Simulation summary

InPt$_{2}$Sb [P2$_{1}$/m]; r2SCAN meta-GGA; DOS near E$_{F}$ (about ±0.2 eV) 0.432 states/eV per atom
1T-platinum(IV) selenide [P$\bar{3}$m1]; DFT-LDA; DOS near E$_{F}$ (about ±0.2 eV) 0.252 states/eV per atom; mean carrier speed at the Fermi energy 4.863 10⁵ m/s